Simulation summary

LDA run on Hf₃Zr₃Rh₄Cu₂ [I4/mmm] (remark: doubtful: it includes the strain energy of another functional's geometry) finished: formation energy referenced to the P4/mmm phases of Hf₃Rh₂Cu and Zr₃Rh₂Cu = 0.916 meV/atom